Compound & Space group & System & Functional & Result \\
\hline
pyrite-type CdS$_{2}$ & Pa$\bar{3}$, no. 205 & (001) facet, 6.3 Å film & PBE+rVV10L & IP 5.13 eV \\
CaC$_{2}$ (calcium dicarbide) & I4/mmm, no. 139 & neutral V$_\text{Ca}$ center, 48-atom cell, Ca-rich & r2SCAN+rVV10 & formation energy E$_{f}$ 9.06 eV \\